DFT results

## RuRh (R-3m)
WC results
density of states within about 0.2 eV of the Fermi level: 0.987 states/eV per atom
mean Fermi velocity: 6.371 10⁵ m/s